Formula & System & Theory & Remark & Result \\
\hline
gas-phase reaction Ir(dmamp)3 → Ir(dmamp)2 + dmamp & dmamp: 1-dimethylamino-2-methyl-2-propoxo & ωB97M(2)//PBE0-D3(BJ) & not checked against measurements; the functionals disagree widely & bond dissociation enthalpy at 298 K 233.1 kJ/mol \\
the gas-phase reaction GaCl3(NMe3) → GaCl3 + NMe3 & - & ωB97M-V//PBE0-D3(BJ) & this method missed its lab check & bond dissociation enthalpy at 298 K 161.5 kJ/mol; Gibbs energy of reaction at 298 K and 1 bar 110 kJ/mol; Gibbs energy of reaction at 500 K and 1 bar 74 kJ/mol; Gibbs energy of reaction at 700 K and 1 bar 40 kJ/mol \\